DFT results

bare β-Si3N4 (0001) surface, C atom (in C2F2; bonded to F and C, and to N of the surface) of reacted hexafluorobutadiene (split into C2F3 (on N and Si), C2F2 (on N and Si) and F (on Si)), coverage 0.67 per nm²
functional: r2SCAN ΔSCF on r2SCAN+rVV10 geometries
remark: not checked against measurements; the surface is metastable, as it has a lower form; other products may be lower
C 1s core-electron binding energy shift (ΔCEBE) relative to C bound to 2 F and C in an isolated C4F6 molecule: -2.89 eV
initial-state contribution to the C 1s core-level shift relative to C bonded to 2 F and C in gas-phase C4F6: -1.33 eV
relaxation contribution to the C 1s chemical shift, referenced to carbon bonded to 2 F and one C in the free C4F6 molecule: -1.56 eV

SiO2(101) (α-cristobalite, single SiOH: 4.9 nm⁻²), C atom (in C8H22HfN3; bonded to 2 H, N and C; one of 4 alike) of the adsorbed product of the step O-Hf(NEt2)3* + NH3 → O-Hf(NH2)(NEt2)2* + HNEt2 (earlier: Hf(NEt2)4 binds at O-H and loses NEt2 as HNEt2), coverage 0.61 per nm²
functional: HSE06 ΔSCF on r2SCAN+rVV10 geometries
remark: not checked against measurements; the product may have lower forms
core-level C 1s binding-energy shift (relative to C bonded to 2 H, N and C in gaseous Hf(NEt2)4, a mean over 8 such atoms): 0.07 eV

fluorinated wurtzite ZnO(10-10) (F coverage 11.9 nm⁻²), C atom (bonded to 2 H, C and S) of intact adsorbed EtSH, coverage 0.75 per nm²
functional: r2SCAN ΔSCF on r2SCAN+rVV10 geometries
remark: not checked against measurements; the surface is metastable, as it has a lower form; a bond of the surface opens
CLS of C 1s relative to C bonded to 2 H, C and S in ethanethiol vapour: 0.80 eV
initial-state part of the C 1s shift (relative to C bonded to 2 H, C and S in gaseous EtSH): 1.90 eV
final-state (screening) part of the C 1s shift (relative to C bonded to 2 H, C and S in gaseous EtSH): -1.10 eV

hydroxylated monoclinic ZrO2(-111), with 4.5 bridging OH per nm², C atom (in C6H16HfN2; bonded to 2 H, N and C; one of 2 alike) of the adsorbed product of the step O-H* + O-Hf(NEtMe)3* → (O)2Hf(NEtMe)2* + HNEtMe (earlier: Hf(NEtMe)4 binds at O-H and loses NEtMe as HNEtMe), coverage 0.75 per nm²
functional: PBEsol ΔSCF on r2SCAN+rVV10 geometries
remark: not checked against measurements; the product may have lower forms
C 1s core-level shift with respect to C bound to 2 H, N and C in gaseous TEMAH: -0.76 eV

hydroxylated m-HfO2(001) at a bridging OH coverage of 7.6 nm⁻², C atom (in C11H24HfN3; bonded to H, 2 C and Hf; one of 5 alike) of reacted HfCp(NMe2)3 (turned into C11H24HfN3 (with H from the slab, on Hf and O)), coverage 0.95 per nm²
functional: PBEsol ΔSCF on r2SCAN+rVV10 geometries
remark: not checked against measurements; other products may be lower
C 1s core-level shift with respect to C bound to H, 2 C and Hf in gas-phase CpHf(NMe2)3: 0.04 eV

bare Cu(111), C atom (in CH3; bonded to 3 H, and to 3 Cu of the surface) of the adsorbed product of the step Pt(MeCp)Me3 → Pt(MeCp)Me2* + Me*, coverage 1.14 per nm²
functional: r2SCAN ΔSCF on r2SCAN+rVV10 geometries
remark: not checked against measurements; the product may have lower forms
core-level C 1s binding-energy shift (relative to C bonded to 3 H and C in gaseous Pt(MeCp)Me3, after adding the adsorbate-free surface's work function): -2.18 eV
initial-state part of the C 1s shift (relative to C bonded to 3 H and C in gaseous Pt(MeCp)Me3, after adding the adsorbate-free surface's work function): 1.14 eV
final-state (screening) part of the C 1s shift (relative to C bonded to 3 H and C in gaseous Pt(MeCp)Me3, after adding the adsorbate-free surface's work function): -3.32 eV

bare W(110), C atom (in C5H13O2Si; bonded to 3 H and C) of reacted Si(nPr)(OMe)3 (split into C5H13O2Si (on W) and CH3O (on W)), coverage 0.67 per nm²
functional: PBEsol ΔSCF on r2SCAN+rVV10 geometries
remark: not checked against measurements; other products may be lower; the hole is probably overscreened in this small cell; a charge-transfer final state, so the main line may lie higher
core-level C 1s binding-energy shift (relative to C bonded to 3 H and C in gaseous Si(nPr)(OMe)3, after adding the adsorbate-free surface's work function): -0.14 eV

OH/H-terminated AlN(10-10) (one OH on each top-layer Al, one H on each top-layer N), C atom (bonded to 3 H and Al; one of 2 alike) of intact adsorbed AlMe2Cl, coverage 1.08 per nm²
functional: HSE06 ΔSCF on r2SCAN+rVV10 geometries
remark: not checked against measurements; the surface is metastable, as it has a lower form
C 1s photoelectron binding-energy shift ΔEb, taking C bonded to 3 H and Al in gaseous AlCl(CH3)2 as zero: -2.06 eV

clean Co(0001), C atom (bonded to 3 H, and to 2 Co of the surface) of intact adsorbed AlMe2Cl, coverage 1.19 per nm²
functional: RPBE ΔSCF on r2SCAN+rVV10 geometries
remark: not checked against measurements; partly dissociated, with a bond stretched by over 18%; at best metastable, as a reacted form is lower
ΔBE(C 1s) vs. C bonded to 3 H and Al in AlMe2Cl(g) (adsorbate-free surface work function added): -1.05 eV

clean α-Al2O3(0001) surface, C atom (bonded to 2 H, N and C; one of 2 alike) of intact adsorbed HNEt2, coverage 0.73 per nm²
functional: PBEsol ΔSCF on r2SCAN+rVV10 geometries
remark: not checked against measurements
core-level C 1s binding-energy shift (relative to C bonded to 2 H, N and C in gaseous HNEt2): 0.25 eV

Ru(0001)-(2×2) with 0.25 ML of O in hcp sites, C atom (bonded to 3 H and C; 2.8 Å above the adsorbate-free surface's top heavy atom; one of 2 alike) of intact adsorbed Mo(NtBu)2(NMe2)2, coverage 0.57 per nm²
functional: PBEsol ΔSCF on r2SCAN+rVV10 geometries
remark: not checked against measurements
core-level C 1s binding-energy shift (relative to C bonded to 3 H and C in gaseous Mo(NtBu)2(NMe2)2, after adding the adsorbate-free surface's work function): -0.13 eV

bare Al(111), C atom (in C8H13Pt; bonded to 3 C and Pt) of the adsorbed product of the step Pt(MeCp)Me3 → Pt(MeCp)Me2* + Me*, coverage 0.91 per nm²
functional: PBEsol ΔSCF on r2SCAN+rVV10 geometries
remark: not checked against measurements; the product may have lower forms; a charge-transfer final state, so the main line may lie higher
core-level C 1s binding-energy shift (relative to C bonded to 3 C and Pt in gaseous Pt(MeCp)Me3, after adding the adsorbate-free surface's work function): -1.45 eV

clean Ir(111), C atom (in C2H6N; bonded to 3 H and N; one of 2 alike) of the adsorbed product of the step Hf(NMe2)4 → Hf(NMe2)3* + NMe2*, coverage 0.98 per nm²
functional: PBEsol ΔSCF on r2SCAN+rVV10 geometries
remark: not checked against measurements; the product may have lower forms
core-level C 1s binding-energy shift (relative to C bonded to 3 H and N in gaseous Hf(NMe2)4, a mean over 8 such atoms, after adding the adsorbate-free surface's work function): -0.19 eV

hydroxylated h-La2O3(0001) with 10.0 OH nm⁻², C atom (bonded to 3 H and O) of intact adsorbed MeOH, coverage 0.83 per nm²
functional: r2SCAN ΔSCF on r2SCAN+rVV10 geometries
remark: not checked against measurements; one of several forms of this termination; the surface is metastable, as it has a lower form; a bond of the surface opens; a little less sure, as it converged slowly
C 1s BE shift referenced to C with 3 H and one O as bonded neighbours in methanol vapour: -2.01 eV
final-state (screening) part of the C 1s shift (relative to C bonded to 3 H and O in gaseous MeOH): -1.55 eV

SiO2/4H-SiC (polar faces), C atom (bonded to 3 Si at 1.86 to 1.95 Å and 1 P at 1.89 Å; bonded to the added P; 1.4 Å into the 4H-SiC from the interface at the Si face (0001) of 4H-SiC) at a Si dangling bond (backed by three C) with P in place of the Si (charge 0; 0.6 Å into the 4H-SiC from the interface at the Si face (0001) of 4H-SiC) in a stack
functional: HSE06 ΔSCF
remark: atoms' shifts narrowly missed their lab check; one small model of the interface
ΔBE(C 1s) vs. the interior average of defect-free 4H-SiC: 0.50 eV

Si(100)-(2×1) with the dangling bond of every dimer atom saturated by one F, C atom (in C2H6N; bonded to 3 H and N; one of 2 alike) of reacted HfCp(NMe2)3 (split into C9H17FHfN2 (with F from the slab, with no bond to the surface) and C2H6N (on Si)), coverage 0.85 per nm²
functional: HSE06 ΔSCF on r2SCAN+rVV10 geometries
remark: not checked against measurements; other products may be lower
BE(C 1s) − BE(C 1s of C bound to 3 H and one N in gas-phase HfCp(NMe2)3): 0.40 eV

distorted, bare (100) slab of cubic TaN, C atom (bonded to H, C and N, and to Ta of the surface; one of 2 alike) of intact adsorbed pyrrole, coverage 0.65 per nm²
functional: PBEsol ΔSCF on r2SCAN+rVV10 geometries
remark: not checked against measurements; the thin slab distorts; the surface is metastable, as it has a lower form; the slab is probably too thin, so it may be 0.4 eV off
core-level C 1s binding-energy shift (relative to C bonded to H, N and C in gaseous pyrrole, after adding the adsorbate-free surface's work function): -2.30 eV

4H-SiC, sulfur–hydrogen complex (S_C–H_i), 4H polytype, charge +1, on the C site with 4 Si at 1.89 Å, atom: C with 4 Si at 1.85 to 1.90 Å, 3.1 Å from the defect
functional: r2SCAN ΔSCF
remark: such values missed their lab check
C 1s binding energy shift with respect to the corresponding site in the pristine bulk: 0.57 eV
C 1s core-level binding energy shift relative to the average over C sites in the perfect crystal: 0.54 eV
initial-state component of the carbon 1s XPS chemical shift, referenced to the same crystallographic site in the defect-free host: 0.58 eV
final-state contribution to the C 1s core-level shift relative to the same site in the perfect crystal: -0.01 eV

bare Mo(110), C atom (bonded to 2 F, and to 3 Mo of the surface) of intact adsorbed CF2, coverage 0.89 per nm²
functional: PBEsol ΔSCF on r2SCAN+rVV10 geometries
remark: not checked against measurements; at best metastable, as a reacted form is lower
XPS chemical shift of C 1s vs. C bonded to 2 F in CF2(g) (adsorbate-free surface work function added): -6.57 eV